| Compound | Space group | Case | Method | Shear modulus [GPa] | Tensile modulus [GPa] |
|---|---|---|---|---|---|
| Au$_{6}$In$_{2}$Ga | P$\bar{6}$2m, No. 189 | - | r2SCAN meta-GGA | 7 | 21 |
| HgZrS$_{2}$ | P6$_{3}$/mmc, No. 194 | treated as non-magnetic | r2SCAN meta-GGA | 15 | 37 |
| LaCo$_{2}$B$_{2}$ | I4/mmm, No. 139 | - | GGA-PBE | 83 | 206 |
| LuBi$_{2}$O$_{4}$Cl | P4/mmm, No. 123 | - | r2SCAN+rVV10 | 47 | 119 |
| Gd$_{4}$AuBi$_{3}$ | Pm$\bar{3}$m, No. 221 | - | r2SCAN meta-GGA | 29 | 74 |
| Sc2SnF8 | Cmcm | - | r2SCAN+rVV10 | 18 | 51 |
| Ti$_{2}$W$_{2}$N$_{3}$ | R$\bar{3}$m, No. 166 | - | r2SCAN meta-GGA | 171.6 | 439 |
| EuNiSn2 | Cmcm | - | r2SCAN meta-GGA | 31 | 79 |
| EuGa2 | Cmmm | - | r2SCAN meta-GGA | 38 | 91 |
| BaMg(CO$_{3}$)$_{2}$ | R$\bar{3}$, No. 148 | - | r2SCAN meta-GGA | 35 | 91 |
| Sr4N2Cl5 | Immm | - | r2SCAN+rVV10 | 22 | 57 |
| CuRhS2 | P3m1 | - | r2SCAN meta-GGA | 38 | 103 |